{"compound": "Ca2WO5", "space_group": "C2", "method": "r2SCAN", "remark": "signs depend on the cell's orientation", "ions' part of the Pockels coefficient (r22) [pm/V]": 3.04, "ions' part of the Pockels coefficient (r61) [pm/V]": 1.56, "ions' part of the Pockels coefficient (r32) [pm/V]": 0.76, "ions' part of the Pockels coefficient (r43) [pm/V]": 0.49, "ions' part of the Pockels coefficient (r12) [pm/V]": 0.12, "ions' part of the Pockels coefficient (r52) [pm/V]": -0.19}